Calculated properties

r2SCAN+rVV10 gives K2Pd2Tl [R-3m] a DOS at EF with SOC of 0.47 per eV per atom.
DFT (r2SCAN) predicts that TaMo2Si6 [C222, No. 21] has a DOS at EF with SOC of 0.26 per eV per atom.
DFT (r2SCAN) predicts that HfCuAl [Imm2] has a DOS at EF with SOC of 0.49 per eV per atom and a cohesive energy Ec including the spin-orbit interaction of 4.89 eV per atom.
DFT (r2SCAN) gives Ba4YRe2O12 [R-3m] a DOS at EF with SOC of 0.33 per eV per atom.
DFT (r2SCAN) predicts that Ti2FeNiIr2Ga2 [P-4m2, No. 115] has a DOS at EF with SOC of 0.45 per eV per atom.
DFT (r2SCAN) predicts that Ir2NiGa [Fm-3m, No. 225] has a DOS at EF with SOC of 0.75 per eV per atom.
DFT (r2SCAN) gives Ni4Sb [I4/m] a DOS at EF with SOC of 0.80 per eV per atom.
DFT (r2SCAN) predicts that ordered Sc2Sn0.5Ge0.5N [P-6m2, No. 187] has a DOS at EF with SOC of 0.29 per eV per atom.
r2SCAN+rVV10 predicts that RbTl2MnS4 [I-42m, No. 121] has a DOS at EF with SOC of 0.19 per eV per atom.
DFT (r2SCAN) predicts that NiIrVS4 [Imma, No. 74] has a DOS at EF with SOC of 0.51 per eV per atom and a cohesive energy Ec including the spin-orbit interaction of 4.64 eV per atom.
DFT (r2SCAN) gives Pt5Ge [C2/m] a DOS at EF with SOC of 0.64 per eV per atom.
DFT (r2SCAN) predicts that Hf6Co7Ga16 [Fm-3m, No. 225] has a DOS at EF with SOC of 0.61 per eV per atom.
DFT (r2SCAN) gives Ti4InC2Sb [P-6m2, No. 187] a DOS at EF with SOC of 0.37 per eV per atom.
DFT (r2SCAN) gives ZrPtAl5 [P4/mmm] a DOS at EF with SOC of 0.30 per eV per atom and a cohesive energy Ec including the spin-orbit interaction of 4.76 eV per atom.
DFT (r2SCAN) gives Ba2PtZn3 [Fmmm, No. 69] a DOS at EF with SOC of 0.60 per eV per atom.
r2SCAN+rVV10 gives SrY4Te6 [Cmcm, No. 63] a DOS at EF with SOC of 0.34 per eV per atom.
DFT (r2SCAN) gives ZrTa3Nb4 [P4/mmm] a DOS at EF with SOC of 1.53 per eV per atom and a cohesive energy Ec including the spin-orbit interaction of 6.64 eV per atom.
DFT (r2SCAN) gives La3Pd2Pt7 [R-3m] a DOS at EF with SOC of 0.70 per eV per atom.
DFT (r2SCAN) predicts that PrMgSn [I4/mmm] has a DOS at EF with SOC of 0.43 per eV per atom.
DFT (r2SCAN) predicts that Pt2Ag5 [C2/m, No. 12] has a DOS at EF with SOC of 0.29 per eV per atom.
DFT (r2SCAN) predicts that CaCuSn4 [Cmcm, No. 63] has a DOS at EF with SOC of 0.44 per eV per atom.
DFT (r2SCAN) predicts that HfZrTiNi3PdAs4 [Pm] has a DOS at EF with SOC of 0.14 per eV per atom.
DFT (r2SCAN) gives Zr5Ga2Bi2 [Cmce, No. 64] a DOS at EF with SOC of 0.70 per eV per atom.
DFT (r2SCAN) predicts that Sc2SnP [Cmcm] has a DOS at EF with SOC of 0.38 per eV per atom.